formula	symmetry	theory	net moment [μB/atom]
AgSbCl4	P2/c	r2SCAN+rVV10	0.0
MoW$_7$Se$_{16}$	No. 187	r2SCAN+rVV10	0.0